At the r2SCAN+rVV10 level, the reaction N-H* + SiI4 → N-SiI3* + HI (first ligand exchange) on β-Si3N4(0001) surface with 6.0 NH2/nm² and 6.0 NH/nm² (slab model with a 1.50 nm² lateral cell) shows a d(Si-N) of the new bond, product of 1.67 Å.